DFT (PBEsol) gives NbRh<sub>2</sub>Hg [I4/mmm] a mean density of states in a window of roughly ±0.2 eV centred on E<sub>F</sub> of 0.424 states/eV per atom, a ⟨v<sub>F</sub>⟩ of 5.644 10⁵ m/s, a G<sub>H</sub> of 87.25 GPa, a Hill-averaged Young's modulus of 232.1 GPa, an elastic modulus C<sub>11</sub> of 287.1 GPa and an elastic modulus C<sub>12</sub> of 185.6 GPa.

SG4 predicts that Zr<sub>2</sub>Zn<sub>3</sub>Al [Pmm2] has a mean density of states in a window of roughly ±0.2 eV centred on E<sub>F</sub> of 0.539 states/eV per atom.